Formula & Symmetry & System & Theory & Result & expt. \\
\hline
inverse perovskite Eu3SnO & - & - & r2SCAN & net spin moment 4.20 μB/atom & - \\
NH4Ni(HCO2)3 & P6_3, hexagonal & - & r²SCAN+rVV10 & net spin moment 0.00 μB/atom & - \\
LiSiB & P63mc & - & r2SCAN & heat of formation -0.11 eV atom⁻¹ & - \\
ordered Mg0.25Zn0.75S & P-43m, cubic & - & r2SCAN & atomic volume 20.3 Å^3/atom & - \\
Ag2 Cd1 Si1 Te4 & I-42m, tetragonal & - & HSE06 & calculated electronic band gap 1.11 eV & - \\
MnFeB & C2/m & (100) surface & r2SCAN & γ_surf 2.31 J/m² & - \\
Cu2 Ga1 Sc3 & P-3m1, trigonal & (11-21) surface & r2SCAN & γ_surf 1.55 J/m² & - \\
BGGS & P1, triclinic & (010) surface & r2SCAN & γ_surf 0.41 J/m² & - \\
Lu6 Ni2 Sn1 & Immm, orthorhombic & (101) surface, without spin polarization & PBEsol & workfunction 3.77 eV & - \\
tetragonal NaTaO3 & P4/mbm & - & HSE06 & calculated direct band gap 4.21 eV & NaTaO3 (perovskite, Pnma): band gap = 3.96 eV \\
Al1 In1 Sr1 & C2/m, monoclinic & - & r2SCAN & incompressibility 44 GPa & - \\
Au1 Ca1 Tl1 & Cmcm, orthorhombic & - & r2SCAN & modulus of rigidity 14 GPa; elastic modulus 39 GPa & - \\
Ni3B & Pnma & (001) surface, no spin & r2SCAN & γ_surf 2.54 J/m² & - \\
Ba3Sc2F12 & P4/mbm & - & r2SCAN & calculated electronic band gap 6.85 eV & - \\
Hf9W4As & P63/mmc & - & PBEsol+DMFT at 600 K with a fixed double counting, paramagnetic & DMFT gap in the paramagnetic phase 0.0 eV; m*/m_DFT from DMFT 1.02; DMFT Sommerfeld coefficient Cel/T per formula unit 20.4 mJ/(mol K²); instantaneous local moment from dynamical mean-field theory 1.733 μB; long-time μ_loc (DMFT) 0.09 μB & - \\
O11 Sr4 V4 & Pm, monoclinic & - & r²SCAN+U+rVV10 & modulus of rigidity 83 GPa; elastic modulus 209 GPa & - \\
Cd2Sn2As3P & C2 & - & HSE06 & calculated electronic band gap 0.50 eV & - \\
N5 Ta4 & I4/m, tetragonal & (130) surface & r2SCAN & workfunction 3.14 eV & - \\
In2 O5 Pb1 & Cmcm, orthorhombic & - & DD-r²SCANH with spin-orbit coupling & calculated electronic band gap 2.28 eV & - \\
As3 Cu1 Ge2 & Cc, monoclinic & - & r2SCAN & ρ_calc 5.46 g cm⁻³; E_compound − E_competing phases -12 meV/atom; energy of cohesion 3.44 eV atom⁻¹ & - \\
Al12 Pt7 Sr2 & P-6, hexagonal & - & r2SCAN & incompressibility 124 GPa & - \\
MnAl3 & P-1 & (110) surface & r2SCAN & workfunction 4.17 eV & - \\
N3 P1 Si1 & Cc, monoclinic & - & the RPA on the volume (on r²SCAN's orbitals) & V0 (RPA) 11.19 Å^3/atom & - \\
SrP3 & C2/m & - & HSE06 & calculated electronic band gap 0.92 eV & - \\